| compound | symmetry | theory | result |
|---|---|---|---|
| Ti4AuSnC2 | P-6m2 | r2SCAN | ⟨q$_{Bader}$⟩(Ti) 1.54 e; ⟨q$_{Bader}$⟩(Au) -1.14 e; ⟨q$_{Bader}$⟩(Sn) -0.87 e; ⟨q$_{Bader}$⟩(C) -2.08 e |
| Gd2TeS2 | P-3m1 | r2SCAN+rVV10 | net magnetic moment μ 0.00 μ_B/atom |
| β-MnO$_2$ | - | r2SCAN+U | B/G 2.11; v$_l$ 8.86 km s⁻¹; transverse sound velocity 4.78 km s⁻¹; mean acoustic wave velocity 5.33 km s⁻¹; T$_D$ 756 K; κ$_L$,min 2.3 W/m-K |
| Ca3Ni | Pnma | r2SCAN | bulk modulus B$_0$ 23 GPa |